Simulation summary

RPBE//rev-vdW-DF2 predicts that Hf(N(CH3)2)4(NH2) on an Hf/N-terminated HfN(100) slab (remark: the same calculation in rev-vdW-DF2 missed its lab check) has an energy of formation from Hf(s), CH4(g), NH3(g) and H2(g) of 6.27 eV.
binary-encounter-Bethe (BEB) theory on G0W0 levels//ωB97X-D3(BJ) predicts that gaseous MnI(CO)2 (name: dicarbonyliodomanganese) (remark: not checked against measurements) has an electron-impact ionization rate constant (Maxwellian EEDF, Te = 2 eV) of 9.8e-16 m³/s, an electron-impact ionization rate constant (Maxwellian EEDF, Te = 3 eV) of 5.8e-15 m³/s, an electron-impact ionization rate constant (Maxwellian EEDF, Te = 5 eV) of 2.9e-14 m³/s and an electron-impact ionization rate constant (Maxwellian EEDF, Te = 10 eV) of 1.2e-13 m³/s.